Simulation summary

crystal	space group	functional	result
Ca2AuO2Cl	R-3m	DFT-PBEsol	static dielectric constant ε_0 9
CdIn2SiAs4	I-42m, #121	PET-OMAD-S (machine-learned potential)	G_VRH 27.17 GPa; E_VRH 70.46 GPa; elastic modulus C11 83.59 GPa; elastic modulus C12 46.78 GPa; elastic modulus C13 45.63 GPa; elastic modulus C33 77.17 GPa
RbSnH2	C2	DFT-HSE06	formation energy from the elements -0.1 eV atom⁻¹
MnPd2Pt intermetallic	P4/mmm, #123	DFT-r2SCAN	cell volume per atom 15 Å3/atom